{"formula": "ordered Sc₀.₁₂₅Al₀.₈₇₅N", "sg": "Cm", "case": "Sn dopant on an Al site (Sn_Al), chemically ordered alloy, 2a site, 4 N neighbors, mean bond length 1.91 Å, elemental reservoirs", "xc": "rev-vdW-DF2 with HSE06 band edges", "remark": "not checked against measurements", "formation energy (EF = Eg/2) [eV]": 3.88, "favoured charge state with the Fermi energy at the middle of the band gap [e]": 1}